DFT results

monoclinic Ge2 Lu2 O7 [C2/m, monoclinic], (110) facet, 5.4 Å thick layer by r2SCAN => IP 7.04 eV
trigonal potassium iridium sulfide (KIrS₂) [P3̄m1, trigonal], (112̄0) facet, 14.7 Å thick layer by r2SCAN => IP 3.46 eV